Computed values

Task: estimate the r2SCAN result for Mn5Ni (P-62m).
Answer: electronic density of states near the Fermi level (within about 0.2 eV) 1.244 states/eV per atom

Task: estimate the LDA result for GeRuTi (P63/mmc) (remark: doubtful).
Answer: electronic density of states near the Fermi level (within about 0.2 eV) 0.624 states/eV per atom

Q: What does mBEEF give for Sc2Mn3Ir (R-3m)?
A: The electronic density of states near the Fermi level (within about 0.2 eV) is 0.706 states/eV per atom, the DOS spin polarization near EF is 2.97 % and the largest local spin magnetic moment μ_spin is 1.698 μ_B.

Task: estimate the HISS+SOC result for CNTaTi (R-3m).
Answer: electronic density of states near the Fermi level (within about 0.2 eV) 0.261 states/eV per atom

Q: What does HSE06 give for Ti3Ir2Pt (P4/mmm)?
A: The electronic density of states near the Fermi level (within about 0.2 eV) is 0.642 states/eV per atom, the shear modulus (VRH average) is 94.31 GPa, the Hill-averaged Young's modulus is 250.2 GPa, the elastic stiffness constant C11 is 409.7 GPa, the elastic stiffness constant C12 is 154.8 GPa and the elastic stiffness constant C13 is 161.6 GPa.

Task: estimate the vdW-DF-cx result for Fe2LaPSi (I4mm).
Answer: electronic density of states near the Fermi level (within about 0.2 eV) 0.575 states/eV per atom

Q: What does LAK give for rock-salt ScS (Fm-3m) (-0.75% uniaxial strain along [001])?
A: The electronic density of states near the Fermi level (within about 0.2 eV) is 0.530 states/eV per atom, the ⟨vF⟩ is 7.345 10⁵ m/s, the strain energy is 1.105 meV per atom and the applied uniaxial stress (σ > 0 for tension) is -1.913 GPa.

Task: estimate the optB86b-vdW result for N2ScZr2 (Immm).
Answer: electronic density of states near the Fermi level (within about 0.2 eV) 0.556 states/eV per atom

Q: What does LAK give for Ti2NbN3 (I4/mmm)?
A: The electronic density of states near the Fermi level (within about 0.2 eV) is 0.427 states/eV per atom.

Q: What does PBEsol give for Al2InNSb2 (Cm)?
A: The electronic density of states near the Fermi level (within about 0.2 eV) is 0.211 states/eV per atom.

Task: estimate the HSEsol result for MoNb4 (I4/m).
Answer: electronic density of states near the Fermi level (within about 0.2 eV) 0.936 states/eV per atom

Q: What does LDA give for CuMo (P4/mmm) (cell parameters taken from MoIr)?
A: The electronic density of states near the Fermi level (within about 0.2 eV) is 0.877 states/eV per atom and the ⟨vF⟩ is 4.687 10⁵ m/s.

Q: What does r2SCAN give for Co2Cu2Ti (I4/mmm)?
A: The electronic density of states near the Fermi level (within about 0.2 eV) is 0.583 states/eV per atom, the DOS spin polarization near EF is 1.77 % and the largest local spin magnetic moment μ_spin is 1.889 μ_B.

Q: What does r2SCAN give for AlCu4Pt (F-43m)?
A: The electronic density of states near the Fermi level (within about 0.2 eV) is 0.351 states/eV per atom, the orientationally averaged unscreened plasma frequency is 5.402 eV and the orientationally averaged ρλ figure of merit is 11.34 10⁻¹⁶ Ω m².

Q: What does r²SCAN+rVV10 give for Zn2NiSi (P63/mmc)?
A: The electronic density of states near the Fermi level (within about 0.2 eV) is 0.268 states/eV per atom.

Q: What does PBEsol give for CaCuO2 (P4/mmm) (-0.8% (110) biaxial strain)?
A: The electronic density of states near the Fermi level (within about 0.2 eV) is 0.175 states/eV per atom, the ⟨vF⟩ is 6.710 10⁵ m/s, the orientationally averaged unscreened plasma frequency is 4.389 eV, the orientationally averaged ρλ figure of merit is 18.02 10⁻¹⁶ Ω m², the strain energy is 1.264 meV per atom and the average in-plane stress (tensile positive) is -2.257 GPa.

Task: estimate the LDA (VWN) result for Ni4W (I4/mmm) (cell parameters taken from WRh4).
Answer: electronic density of states near the Fermi level (within about 0.2 eV) 1.810 states/eV per atom, DOS spin polarization near EF -50.32 % and largest local spin magnetic moment μ_spin 0.623 μ_B

Q: What does LDA give for P2Sb2ScTi3 (P3m1)?
A: The electronic density of states near the Fermi level (within about 0.2 eV) is 0.632 states/eV per atom.

Task: estimate the HSE06 result for La2P4ScZr (P2/m).
Answer: electronic density of states near the Fermi level (within about 0.2 eV) 0.209 states/eV per atom

Q: What does PBEsol give for AgCdHfPd (F-43m)?
A: The electronic density of states near the Fermi level (within about 0.2 eV) is 0.614 states/eV per atom, the ⟨vF⟩ is 4.752 10⁵ m/s, the shear modulus (VRH average) is 35.36 GPa, the Hill-averaged Young's modulus is 97.96 GPa, the elastic stiffness constant C11 is 158.1 GPa and the elastic stiffness constant C12 is 133.9 GPa.

Q: What does optB88-vdW give for Co4HfMo (F-43m)?
A: The electronic density of states near the Fermi level (within about 0.2 eV) is 1.694 states/eV per atom.

Task: estimate the PBEsol result for fluorite-type CoSi2 (Fm-3m) (uniaxial [111] strain of -3%).
Answer: electronic density of states near the Fermi level (within about 0.2 eV) 0.340 states/eV per atom, ⟨vF⟩ 7.396 10⁵ m/s, orientationally averaged unscreened plasma frequency 6.499 eV, ωp (basal plane) 6.453 eV, ωp ∥ c 6.590 eV and orientationally averaged ρλ figure of merit 9.159 10⁻¹⁶ Ω m²
Experiment gives unstrained CoSi2 (Fm-3m) a plasma energy of 5.8 eV (optical).

Task: estimate the PBEsol result for Zr2AgGa (P4/mmm).
Answer: electronic density of states near the Fermi level (within about 0.2 eV) 0.848 states/eV per atom, ⟨vF⟩ 3.902 10⁵ m/s, shear modulus (VRH average) 45.04 GPa, Hill-averaged Young's modulus 119.9 GPa, elastic stiffness constant C11 147.7 GPa and elastic stiffness constant C12 98.24 GPa

Q: What does optB88-vdW give for FeSi-type AlPd?
A: The electronic density of states near the Fermi level (within about 0.2 eV) is 0.275 states/eV per atom.